{"compound": "amorphous In-Ga oxide (In:Ga = 2:1)", "system": "O atom (neighbours Ga at 1.93 Å (which has 5 O), In at 2.11 Å (6 O), In at 2.18 Å (5 O); 1.87 Å from the defect) at an O vacancy (charge +2; the missing O was bonded to 3 In and 1 Ga; nearest metals Ga at 2.1 Å, In at 2.2 Å, In at 2.6 Å, In at 2.6 Å and Ga at 3.3 Å), 1 eV broadening, energy scale calibrated to ZnO's measured peak", "method": "LAK with a full core hole on r2SCAN geometries", "remark": "not checked against measurements; a learned potential made the glass", "O K-edge absorption cross section at the 1st of 3 peaks [Mb]": 1.04, "oxygen K-edge photoabsorption cross section at peak 2 of 3 [Mb]": 0.68, "maximum cross-section of the 3rd of 3 peaks in the O K-edge absorption spectrum [Mb]": 0.42}
{"compound": "cubic ordered In0.25Al0.75P", "space_group": "P-43m, cubic", "system": "Ce dopant on an In site (CeIn), atomically ordered alloy", "method": "r2SCAN", "shortest Ce–P separation, defect charge +1 [angstrom]": 2.65, "Ce displacement from the ideal lattice site, charge state +1 [angstrom]": 0.06, "shortest Ce–P separation, defect charge 0 [angstrom]": 2.72, "Ce displacement from the ideal lattice site, charge state 0 [angstrom]": 0.04}
{"compound": "reaction Ni(Cp)* → Ni* + (Cp)* on Al-terminated Ni2Al3(10-11)", "method": "rev-vdW-DF2", "remark": "this method missed its lab check; a much lower path may exist", "barrier height from the adsorbed reactant to the transition state [eV]": 1.43}
{"compound": "monoclinic ZrO2", "system": "pair made of a C dopant on an O site and a Ti dopant on a Zr site (CO–TiZr), charge +4, at a 3-fold site of O, C1 symmetry, local vibrational mode: the highest of 2, mainly a stretch of O-C", "method": "HSE06 at r2SCAN's lattice", "remark": "its lab check passed, but had no case like this; the structure may be metastable in r2SCAN", "harmonic frequency [1/cm]": 1518}
{"compound": "ZnO", "system": "Rh dopant on a Zn site (RhZn), charge +1, spin 1, about C3v symmetry, nucleus: Zn with 4 O at 1.96 to 1.97 Å, 3.34 Å from the atom with the most spin, mean of 6 alike", "method": "r2SCAN on HSE06 geometries", "CQ(⁶⁷Zn) [MHz]": 6.35, "atomic spin population (Voronoi partitioning) [electrons]": 0.009}
{"compound": "cubic BN", "space_group": "F-43m, cubic", "system": "N PKA, single 35.7 eV recoil along [-0.2 -1 -0.57] in a 184-atom cell at 0 K, 4-fold B coordination, launched 29° from the vector to a bonded neighbour, initial line of flight passing 0.8 Å from the B atom 1.4 Å ahead", "method": "PBEsol on r2SCAN geometries", "remark": "not checked against measurements", "excess potential energy ΔE_pot over the pristine lattice at the trajectory's highest-energy snapshot [eV]": 27.95}
{"compound": "monoclinic HfO2", "system": "Pb dopant on a Hf site (PbHf), charge +1, spin 1/2, about C1 symmetry, nucleus: Pb with 7 O at 2.10 to 2.35 Å, part of the defect, 2.35 Å from the atom with the most spin", "method": "DD-PBE0 on HSE06 geometries", "remark": "the isotropic part lacks core polarization", "²⁰⁷Pb isotropic hyperfine constant A_iso [MHz]": -66.6, "anisotropic ²⁰⁷Pb hyperfine constant b (A∥ = a + 2b) [MHz]": -5.24}
{"compound": "amorphous Ga2O3", "system": "Ga atom (bonded to 4 O at 1.84 to 1.87 Å) (the lower in coupling of 2 such), undefected host, quenched structure no. 5", "method": "LAK on r2SCAN geometries", "remark": "such values missed their lab check; a learned potential made the glass", "⁷¹Ga C_Q [MHz]": -13.2}
{"compound": "PbTiO3 perovskite", "system": "(111) film, +2% epitaxial strain, Cm phase", "method": "r2SCAN+rVV10", "remark": "not checked against measurements", "average Pb bond length [angstrom]": 2.659, "smallest nearest-neighbor distance around Pb [angstrom]": 2.484, "effective coordination number of Pb": 8.1, "maximum atomic displacement of Pb relative to its ideal position [angstrom]": 0.48, "average Ti bond length [angstrom]": 1.934, "smallest nearest-neighbor distance around Ti [angstrom]": 1.776}
{"compound": "In-Ga-Zn oxide (amorphous, 2:3:1 metal atomic ratio)", "system": "Ga atom (bonded to 4 O and 1 H; to 4 O without the defect; 1.94 Å from the defect) at an O vacancy with one H 2.6 Å away (charge -1; as H on metal; the missing O was bonded to 3 In; the metals nearest to the vacant site are In at 1.5 Å, In at 2.0 Å, In at 2.3 Å, Ga at 3.1 Å and Zn at 3.2 Å)", "method": "r2SCAN", "remark": "such values missed their lab check; a learned potential made the glass; metals trap two of the electrons, and in HSE06 such forms are almost never as stable as charge +1", "⁷¹Ga C_Q [MHz]": -19.3, "asymmetry parameter of the nuclear quadrupole interaction": 0.50}
{"compound": "H-terminated Ge(111) surface, one H atop each top Ge atom, after Br substitution of 2.4 H nm⁻²", "system": "1.25 nm² surface cell", "method": "r2SCAN+rVV10", "⟨q_Bader⟩, added Br, CN_Ge = 1 [e]": -0.48, "mean Br-Ge bond length for added Br bonded to 1 Ge [angstrom]": 2.347}
{"compound": "Ir(CH2CHCH2)3* → Ir(CH2CHCH2)2(CH2CCH2)* + H* on Ir(111) already carrying 5.0 × 10¹⁴ CH3C/cm²", "system": "surface cell area 1.61 nm²", "method": "rev-vdW-DF2", "remark": "this method missed its lab check on clean surfaces' barriers; the barrier may be too low, as DFT didn't follow the whole path; it binds differently on the clean surface; the clean surface's cell may differ in width", "coverage-induced shift of the transition-state energy from its clean-surface value, both relative to the gas phase [eV]": 0.77}
{"compound": "GaN", "system": "pair made of a Cd dopant on a Ga site and the F interstitial (Cd_Ga–F_i), charge -1, spin 1/2, about C1 symmetry, nucleus: Ga with 4 N at 1.94 to 1.96 Å, 1.96 Å from the atom with the most spin", "method": "HSE06", "remark": "the isotropic part lacks core polarization", "smallest-magnitude principal value of the ⁶⁹Ga hyperfine tensor [MHz]": -85.8, "gallium-69 hyperfine parameter along the principal axis of second-strongest coupling [MHz]": -86.8, "largest-magnitude principal value of the ⁶⁹Ga hyperfine tensor [MHz]": -92.0}
{"compound": "a-InGaZnO4 with OH coverage of 6.9 nm⁻²", "system": "surface In atom (bonded to 4 O; 4.3 Å below the adsorbate-free surface's top heavy atom) beside the adsorbed product of the step O-H* + O-AlMe(OiPr)* → (O)2Al(OiPr)* + CH4 (earlier: AlMe2(OiPr) monomer binds at O-H and loses Me as CH4), coverage 0.86 × 10¹⁴ cm⁻²", "method": "r2SCAN ΔSCF on r2SCAN+rVV10 geometries", "remark": "its lab check passed, but had no case like this; one small patch, and a learned potential made the glass; the surface is metastable, as it has a lower form; its calibration, in a metal, may not carry over; the product may have lower forms", "EB(In 3d5/2) (adsorbate-free surface E_vac = 0, calibrated to one experimental line) [eV]": 448.86}
{"compound": "bixbyite In2O3", "space_group": "Ia-3, cubic", "system": "Hg dopant on an In site (HgIn), charge 0, spin 1/2, on the In site with 6 O at a mean 2.19 Å, about C2 symmetry, nucleus: In with 6 O at 2.16 to 2.19 Å, 2.19 Å from the atom with the most spin, mean of 2 alike", "method": "HSE06", "remark": "the isotropic part lacks core polarization", "¹¹⁵In isotropic hyperfine constant [MHz]": -43.1, "axial hyperfine parameter b for indium-115 (with A∥ = a + 2b) [MHz]": 1.45}
{"compound": "ordered Hf0.5Zr0.5O2", "space_group": "Pc, monoclinic", "system": "pair made of a C dopant on an O site and an Y dopant on a Hf site (CO–YHf), ordered phase of the alloy, minimum-energy defect configuration at each q", "method": "r2SCAN", "remark": "not checked against measurements", "lowest of the three principal elastic dipole components, charge +1, Fermi level pinned to the VBM (positive = lattice dilation) [eV]": 8.4, "elastic dipole P_mid (intermediate eigenvalue, positive for outward expansion of the crystal), charge +1, EF = VBM [eV]": 16.0, "largest principal value of the elastic dipole tensor in charge state +1 with the Fermi level at the VBM (positive for lattice expansion) [eV]": 22.9}
{"compound": "gaseous MgCp(OtBu)⁻", "system": "doublet, anion of: (tert-butoxo)(cyclopentadienyl)magnesium", "method": "ωB97X-D3(BJ)", "remark": "the ion is at best metastable", "min. Mg-C distance (centre to ligand) [angstrom]": 2.467, "longest Mg–C distance from the central atom to a ligand [angstrom]": 2.521, "Mg–O interatomic distance [angstrom]": 1.865, "θ(Cp-Mg-O) [deg]": 129}
{"compound": "regular Hf atom (as a self-trapping site) near the interface of HfO2/SiO2 on Si0.75Ge0.25(001) strained to Si", "system": "0.7 Å into the amorphous SiO2 from interface 2, the first interface of SiO2 with HfO2, at a site bonded to 5 O", "method": "HISS", "remark": "one site in one model; shallow levels aren't counted", "q (E_VBM ≤ EF ≤ E_CBM, Si0.75Ge0.25) [e]": 0.00}
{"compound": "the aqueous cleavage of the Si-O bond of Si(OH)F2-OH by water (helped by H3PO4)", "system": "3 further explicit waters, etchant at 1 mol/L, associative path", "method": "ωB97M-V/C-PCM//B3LYP-D4", "remark": "this method missed its lab check; in ωB97M-V/SMD it lies below a neighboring minimum, so is no barrier from that side", "ΔG(TS3, H transfer) vs. separated reactants at 25 °C [kJ/mol]": 27.4}
{"compound": "the aqueous cleavage of the Si-O bond of Si(OH)3-OSi(OH)3 (a cluster model of SiO2) by HF", "system": "1 further explicit water, etchant at 1 mol/L, associative path", "method": "ωB97M-V/C-PCM//B3LYP-D4", "remark": "this method missed its lab check; in ωB97M-V/SMD it lies below a neighboring minimum, so is no barrier from that side", "ΔG‡ of TS4 (Si–O bond scission) measured from the separated reactants at 25 °C [kJ/mol]": 31.7}
{"compound": "amorphous Ga-Zn mixed oxide with a molar Ga-to-Zn ratio of 1:5", "system": "O atom (bonded to 1 Ga and 3 Zn; to 1 Ga and 2 Zn without the defect; 3.69 Å from the defect) at an O vacancy (charge 0; the missing O was bonded to 1 Ga and 3 Zn; nearest metals Ga at 1.4 Å, Zn at 1.7 Å, Zn at 2.0 Å, Zn at 2.3 Å and Zn at 3.4 Å)", "method": "LAK on r2SCAN geometries", "remark": "such values missed their lab check; a learned potential made the glass", "¹⁷O quadrupole coupling C_Q (eQV_zz/h) [MHz]": -1.03}
{"compound": "Pd at the coincidence interface of Cu(111) with two sheets of graphene", "system": "one solute per 0.66 nm² of interface, 12:13 surface-cell match, rotation angle 16.1°, graphene under -1.5% and -1.5% in-plane strain", "method": "RPBE+D4", "remark": "not checked against measurements; an idealized interface, with no sites tried inside the graphene", "E_seg at the most favorable segregation site, relative to a substitutional site in bulk Cu (negative if bound) [eV]": -0.38}
{"compound": "C-type Sc2O3", "system": "pair made of a F dopant on an O site and a N dopant on an O site (FO–NO), lowest formation energy configuration for each q", "method": "r2SCAN", "remark": "not checked against measurements", "Ω_rel at q = 0 [Å^3]": 3.4, "lowest (most negative or least positive) strain derivative of the formation energy among defect orientations, (001) biaxial tension, q = 0 [meV/%]": -44, "max. slope of formation energy vs. (001) biaxial tensile strain across orientational variants of the defect, charge 0 [meV/%]": -39, "strain derivative of the defect formation energy for uniaxial stress along [110] (tensile strain positive), charge state 0, minimum over defect orientations [meV/%]": -31, "strain sensitivity of the defect formation energy under [110] uniaxial tensile stress, signed maximum over orientations (q = 0) [meV/%]": -3}
{"compound": "HfH(cyclo[CCHCHCHCH])Cp(NH) adsorbed on Hf/N-terminated HfN(100)", "method": "r2SCAN+rVV10//rev-vdW-DF2", "remark": "the same calculation in rev-vdW-DF2 missed its lab check", "formation energy relative to Hf(s), CH4(g), NH3(g) and H2(g) [eV]": 6.56}